KZn4P3 in R-3m / r²SCAN / magnetic moment 0.00 μB per atom
Na2Nb3B10 in R-3m, rhombohedral / PBE / formation energy -0.36 eV per atom